compound, symmetry, theory, result
BiMoS, C2/m, r2SCAN+rVV10, Bi 6s orbital occupancy per atom 1.8; mean energy of the filled bismuth 6s states measured from the Fermi level -11.03 eV; Bi 6p orbital occupancy per atom 3.1; mean energy of the filled bismuth 6p states measured from the Fermi level -2.78 eV; Mo 4d orbital occupancy per atom 5.3; mean energy of the filled molybdenum 4d states measured from the Fermi level -3.07 eV
ErFe₆Ge₆, P6/mmm, r2SCAN meta-GGA, Er 5d orbital occupancy per atom 2.6; mean energy of the filled erbium 5d states measured from the Fermi level -3.55 eV; Fe 3d orbital occupancy per atom 6.8; mean energy of the filled iron 3d states measured from the Fermi level -2.94 eV; Ge 4s orbital occupancy per atom 1.4; mean energy of the filled germanium 4s states measured from the Fermi level -9.37 eV
Cu₃Fe₄(PO₄)₆, P1̄, r2SCAN+U, Cu 3d orbital occupancy per atom 9.2; band center ε_3d − E_VBM of occupied Cu states -3.33 eV; Fe 3d orbital occupancy per atom 5.6; band center ε_3d − E_VBM of occupied Fe states -5.89 eV; P 3p orbital occupancy per atom 1.0; band center ε_3p − E_VBM of occupied P states -5.41 eV
TlBaPSe4, P21/m, r2SCAN+rVV10, Tl 6s orbital occupancy per atom 1.9; band center ε_6s − E_VBM of occupied Tl states -4.19 eV; Tl 6p orbital occupancy per atom 1.0; Ba 5p orbital occupancy per atom 6.0; band center ε_5p − E_VBM of occupied Ba states -12.35 eV; P 3p orbital occupancy per atom 3.0
Ca2CuAu6, P-3m1, r2SCAN meta-GGA, Cu 3d orbital occupancy per atom 9.8; mean energy of the filled copper 3d states measured from the Fermi level -2.66 eV; Au 5d orbital occupancy per atom 9.8; mean energy of the filled gold 5d states measured from the Fermi level -4.66 eV
La₄Co₃O₁₀, Fmm2, r2SCAN+U, La 5d orbital occupancy per atom 1.1; mean energy of the filled lanthanum 5d states measured from the Fermi level -3.93 eV; La 4f orbital occupancy per atom 0.2; mean energy of the filled lanthanum 4f states measured from the Fermi level -2.98 eV; Co 3d orbital occupancy per atom 7.1; mean energy of the filled cobalt 3d states measured from the Fermi level -3.62 eV
La₃Y₂Ir₂, C2/m, r2SCAN meta-GGA, La 5d orbital occupancy per atom 2.3; mean energy of the filled lanthanum 5d states measured from the Fermi level -1.94 eV; La 4f orbital occupancy per atom 0.2; mean energy of the filled lanthanum 4f states measured from the Fermi level -1.93 eV; Y 4d orbital occupancy per atom 1.8; mean energy of the filled yttrium 4d states measured from the Fermi level -1.76 eV
BaInBi3, Pmn21, r2SCAN+rVV10, Ba 5p orbital occupancy per atom 6.0; mean energy of the filled barium 5p states measured from the Fermi level -14.46 eV; In 5s orbital occupancy per atom 1.3; mean energy of the filled indium 5s states measured from the Fermi level -5.51 eV; In 5p orbital occupancy per atom 2.0; Bi 6s orbital occupancy per atom 1.8
La₂YAlO, P4/mmm, r2SCAN meta-GGA, La 5d orbital occupancy per atom 2.1; mean energy of the filled lanthanum 5d states measured from the Fermi level -1.83 eV; La 4f orbital occupancy per atom 0.1; mean energy of the filled lanthanum 4f states measured from the Fermi level -2.24 eV; Y 4d orbital occupancy per atom 1.8; mean energy of the filled yttrium 4d states measured from the Fermi level -1.87 eV
BaAgTeSe₃, P2₁/m, r2SCAN+rVV10, Ag 4d orbital occupancy per atom 9.9; mean energy of the filled silver 4d states measured from the Fermi level -3.99 eV; Ba 5p orbital occupancy per atom 6.0; mean energy of the filled barium 5p states measured from the Fermi level -13.38 eV; Te 5s orbital occupancy per atom 1.9; mean energy of the filled tellurium 5s states measured from the Fermi level -11.87 eV
Pd₅Pt₆Cu, Immm, r2SCAN meta-GGA, Pd 4d orbital occupancy per atom 9.2; mean energy of the filled palladium 4d states measured from the Fermi level -2.82 eV; Pt 5d orbital occupancy per atom 9.0; mean energy of the filled platinum 5d states measured from the Fermi level -3.16 eV; Cu 3d orbital occupancy per atom 9.7; mean energy of the filled copper 3d states measured from the Fermi level -2.09 eV
Pd₃Au₂Zn, Cmmm, r2SCAN meta-GGA, Pd 4d orbital occupancy per atom 9.5; mean energy of the filled palladium 4d states measured from the Fermi level -2.46 eV; Au 5d orbital occupancy per atom 9.7; mean energy of the filled gold 5d states measured from the Fermi level -3.98 eV; Zn 3d orbital occupancy per atom 10; mean energy of the filled zinc 3d states measured from the Fermi level -7.08 eV
B2 LuHg, -, r2SCAN meta-GGA, Lu 5d orbital occupancy per atom 2.5; mean energy of the filled lutetium 5d states measured from the Fermi level -2.56 eV; Lu 4f orbital occupancy per atom 14; mean energy of the filled lutetium 4f states measured from the Fermi level -5.79 eV; Hg 5d orbital occupancy per atom 9.8; mean energy of the filled mercury 5d states measured from the Fermi level -7.99 eV
Cu₃RhF₈, P1, r2SCAN+U, Cu 3d orbital occupancy per atom 9.4; band center ε_3d − E_VBM of occupied Cu states -3.59 eV; Rh 4d orbital occupancy per atom 7.1; band center ε_4d − E_VBM of occupied Rh states -3.13 eV; F 2p orbital occupancy per atom 5.6; band center ε_2p − E_VBM of occupied F states -5.79 eV
Hf₃Ru₄Ga, R3̄m, r2SCAN meta-GGA, Ga 4p orbital occupancy per atom 2.2; mean energy of the filled gallium 4p states measured from the Fermi level -3.34 eV
La₂PdZn₄Al₃, P4̄m2, r2SCAN meta-GGA, La 5d orbital occupancy per atom 2.4; mean energy of the filled lanthanum 5d states measured from the Fermi level -2.11 eV; La 4f orbital occupancy per atom 0.2; mean energy of the filled lanthanum 4f states measured from the Fermi level -1.53 eV; Pd 4d orbital occupancy per atom 9.4; mean energy of the filled palladium 4d states measured from the Fermi level -3.03 eV